Computed values

Calculations on an In atom (with a share of the trapped electrons; neighbours O at 2.11, 2.18 and 2.20 Å; nearest metal Zn at 2.90 Å; 1.57 Å from the defect) at an O vacancy (charge 0; the missing O was bonded to 2 In and 2 Zn; nearest metals In at 1.6 Å, Zn at 1.9 Å, In at 2.2 Å, Zn at 2.7 Å and In at 3.8 Å) in amorphous In-Zn mixed oxide with a molar In-to-Zn ratio of 5:1 with r²SCAN (remark: such values missed their lab check, which had only other elements; a learned potential made the glass; it may ionize in a larger cell) yield a quadrupole coupling C_Q of ¹¹⁵In of -125 MHz and a field-gradient asymmetry η of 0.81.
With LAK on r2SCAN geometries, we obtain for an In atom (bonded to 5 O; 3.61 Å from the defect) at an O vacancy (charge 0; the missing O was bonded to 1 In and 2 Ga; nearest metals In at 1.8 Å, Ga at 1.8 Å, Ga at 2.7 Å, Ga at 3.0 Å and In at 3.6 Å) in amorphous In-Ga mixed oxide with a molar In-to-Ga ratio of 2:1 (remark: such values missed their lab check, which had only other elements; a learned potential made the glass; the structure isn't a minimum in HSE06; it may ionize in a larger cell) a quadrupole coupling C_Q of ¹¹⁵In of -321 MHz.